First-principles data

## β-Mg$_{2}$P$_{2}$O$_{7}$ in C2/m, substitutional Li impurity at the Mg site ($\mathrm{Li_{Mg}}$)
r2SCAN with HSE06 band edges results
remark: further charges may be stable
unpaired electron count at charge 0: 1
unpaired electron count at charge -1: 0.00

## 4H-SiC, substitutional Ca impurity at the Si site ($\mathrm{Ca_{Si}}$), Wyckoff position 2a (0, 0, 0)
r2SCAN with HSE06 band edges results
unpaired electron count at charge +1: 3
unpaired electron count at charge 0: 2
unpaired electron count at charge -1: 1
unpaired electron count at charge -2: 0.00

## grossite (Al$_{4}$CaO$_{7}$), O interstitial ($\mathrm{O_{i}}$)
r2SCAN with HSE06 band edges results
remark: further charges may be stable
unpaired electron count at charge 0: 0.00
unpaired electron count at charge -1: 1
unpaired electron count at charge -2: 0.00

## AlTaO4 in Pbcn, N on O's site, site 8d at 0.23 0.19 0.08
r2SCAN with HSE06 band edges results
unpaired electron count at charge +3: 0.00
unpaired electron count at charge +2: 1
unpaired electron count at charge +1: 0.00
unpaired electron count at charge 0: 1
unpaired electron count at charge -1: 0.00

## Mg3MoN4 in Pmn21, C on N's site, site 4b at 0.23 0.68 0.6
r2SCAN with HSE06 band edges results
unpaired electron count at charge +1: 2
unpaired electron count at charge 0: 1
unpaired electron count at charge -1: 0.00

## berlinite (AlPO$_{4}$), interstitial Li ($\mathrm{Li_{i}}$)
r2SCAN with HSE06 band edges results
remark: further charges may be stable
unpaired electron count at charge +1: 0.00
unpaired electron count at charge 0: 1

## chalcopyrite GaCuSe$_{2}$, Ga-on-Se antisite defect ($\mathrm{Ga_{Se}}$)
r2SCAN with HSE06 band edges results
remark: further charges may be stable
unpaired electron count at charge 0: 1
unpaired electron count at charge -1: 0.00

## MgSnSb2 in I-42d, interstitial Sn
r2SCAN+rVV10 with HSE06 band edges results
remark: further charges may be stable
unpaired electron count at charge +2: 0.00
unpaired electron count at charge +1: 1
unpaired electron count at charge 0: 0.00

## Mg3P2 in Ia-3, Sc on Mg's site
r2SCAN with HSE06 band edges results
remark: further charges may be stable
unpaired electron count at charge +1: 0.00
unpaired electron count at charge 0: 1

## olivine-type Mg$_{2}$SiS$_{4}$ in Pnma, missing Mg atom ($\mathrm{v_{Mg}}$), Wyckoff site 4c, atomic coordinates 0.23, 0.25, 0.49
r2SCAN with HSE06 band edges results
remark: further charges may be stable
unpaired electron count at charge +2: 0.00
unpaired electron count at charge 0: 0.00
unpaired electron count at charge -1: 1
unpaired electron count at charge -2: 0.00

## ordered CdTe$_{0.25}$Se$_{0.75}$ in R3m, missing Cd atom ($\mathrm{v_{Cd}}$), Wyckoff position 3a (0, 0, 0)
r2SCAN+rVV10 with HSE06 band edges results
remark: further charges may be stable
unpaired electron count at charge -1: 1
unpaired electron count at charge -2: 0.00

## Cd$_{2}$SiAs$_{4}$ in Pnma, missing Si atom ($\mathrm{v_{Si}}$)
r2SCAN with HSE06 band edges results
remark: further charges may be stable
unpaired electron count at charge +1: 1
unpaired electron count at charge 0: 0.00
unpaired electron count at charge -2: 0.00